Simulation summary

orthorhombic lanthanum cuprate by PBE => mass density 6.87 g cm⁻³, energy relative to competing phases 59 meV/atom, atomization energy per atom 6.05 eV atom⁻¹, D(E_F) 0.06 per eV per atom [experiment: density 7.03 g/cm³ (single crystal, annealed in N2)]
CaHfN2 (R-3m) by PBE => mass density 7.77 g cm⁻³, energy relative to competing phases -219 meV/atom, atomization energy per atom 6.27 eV atom⁻¹
Ti3SiC4 (Immm) by r²SCAN => mass density 4.76 g cm⁻³, atomization energy per atom 6.51 eV atom⁻¹, D(E_F) 0.36 per eV per atom
CsSe5Ta (C222_1), without spin polarization by r2SCAN+rVV10 => mass density 5.35 g cm⁻³, atomization energy per atom 3.97 eV atom⁻¹
Mo2NiO6 (C2/m) by r2SCAN+U => mass density 5.32 g cm⁻³, energy relative to competing phases 136 meV/atom
CFe2Mo4 (Fd-3m) by r²SCAN => mass density 9.24 g cm⁻³, energy relative to competing phases 83 meV/atom, atomization energy per atom 5.61 eV atom⁻¹, D(E_F) 0.66 per eV per atom
yttrium orthoferrite (R3c) by r2SCAN+U => mass density 5.48 g cm⁻³ [experiment: YFeO3 (perovskite, Pnma): density 5.667 g/cm³ (from unit-cell volume)]
LiYO2 (P21/c) by PBEsol => mass density 4.92 g cm⁻³ [experiment: LiYO2 (phase not stated): density 4.12 g/cm³]
B4SiTa3 (Pmmm) by PBE => mass density 11.88 g cm⁻³, energy relative to competing phases 145 meV/atom, atomization energy per atom 7.28 eV atom⁻¹, D(E_F) 0.41 per eV per atom
TlF (Pbcm) by r2SCAN+rVV10 => mass density 9.07 g cm⁻³, energy relative to competing phases -239 meV/atom, atomization energy per atom 3.51 eV atom⁻¹ [experiment: density 8.23 g/cm³ (277 K), cohesive energy 582 kJ/mol (heats of formation)]
CaGe2Pd2Sr (P2_1) by r²SCAN => mass density 5.74 g cm⁻³, energy relative to competing phases 44 meV/atom, atomization energy per atom 4.07 eV atom⁻¹, D(E_F) 0.22 per eV per atom
CrFSrTe (P4/nmm) by r²SCAN => mass density 5.43 g cm⁻³, energy relative to competing phases 85 meV/atom, atomization energy per atom 4.22 eV atom⁻¹